DFT results

At the r²SCAN+rVV10 level, tetragonal Rb2NbCl5F [I4mm, #107] shows a nearest-neighbour Nb–F distance of 1.90 angstrom, a nearest-neighbour Nb–Cl distance of 2.38 angstrom and a nearest-neighbour Rb–Cl distance of 3.44 angstrom. At the r²SCAN+rVV10 level, triclinic C7H4AsF7N4S3 [P-1, #2] shows a carbon 2p occupation number per atom of 2.6, a barycentre of the filled part of the C 2p band referenced to the valence band edge E_v of -4.47 eV, a hydrogen 1s occupation number per atom of 0.7, a barycentre of the filled part of the H 1s band referenced to the valence band edge E_v of -5.20 eV, an arsenic 4s occupation number per atom of 0.6 and a barycentre of the filled part of the As 4s band referenced to the valence band edge E_v of -11.05 eV. According to DFT-r2SCAN, LuRuH4 [Ama2] has a spectral reflectance R(λ) at 450 nm of 29 %, a spectral reflectance R(λ) at 550 nm of 29 %, a spectral reflectance R(λ) at 633 nm of 41 % and a spectral reflectance R(λ) at 650 nm of 43 %. According to DFT-r2SCAN, monoclinic CsRbF3 [Cm, #8] has a splitting between the highest spin-up and highest spin-down valence states of 0.01 eV.